DFT results

When a surface O atom (bonded to 2 Ga, and to Ga of the adsorbate; 1.7 Å below the adsorbate-free surface's top heavy atom; one of 2 alike) beside the adsorbed product of the step O-H* + O-GaEt2* → (O)2GaEt* + C2H6 (earlier: GaEt3 binds at O-H and loses Et as C2H6) on OH-terminated β-Ga2O3(010) with 5.8 terminal and 5.8 bridging hydroxyls per nm² (at a coverage of 0.73/nm²) is calculated with r2SCAN ΔSCF on r2SCAN+rVV10 geometries (remark: its lab check passed, but had no case like this; the product may have lower forms), the EB(O 1s) (adsorbate-free surface E_vac = 0, calibrated to one experimental line) is 535.61 eV, the ΔEB(O 1s) relative to the substrate line is -0.12 eV, the O 1s XPS shift due to initial-state effects, measured from the substrate's own peak is -0.13 eV and the relaxation contribution to the O 1s chemical shift with respect to the substrate peak is 0.01 eV.

We ran HSE06 ΔSCF on r2SCAN+rVV10 geometries on an N atom (in C2H6N; bonded to 2 C, and to 2 Zn of the surface) of the adsorbed product of the step Zr(NMe2)4 → Zr(NMe2)3* + NMe2* on bare w-ZnO(10-10) (at a coverage of 0.75/nm²) (remark: its lab check passed, but had no case like this; the product may have lower forms) and found that its EB(N 1s) (adsorbate-free surface E_vac = 0, calibrated to one experimental line) is 403.14 eV.